When tetragonal sodium thiophosphate is calculated with GGA-PBE, the ρ is 2.15 g/cm^3, the energy relative to the most stable decomposition products is -38 meV/atom and the energy of cohesion is 3.26 eV per atom. Experiment gives Na3PS4 (cubic, I-43m) a density of 2.2 g/cm³ (approximate value).
We ran r²SCAN on ThMn2SnC (Cmcm) and found that its maximum atomic magnetic moment μ_max is 2.98 Bohr magnetons, its magnetization is 0.00 T, its Fermi-level spin polarization magnitude is 0.0 % and its lowest energy among non-FM spin configurations, referenced to FM is -165 meV per magnetic atom.